At the DFT-r2SCAN level, the (102) face of TbIr2P in P21/c shows an E$_{vac}$ − E$_{F}$ of 4.0 eV.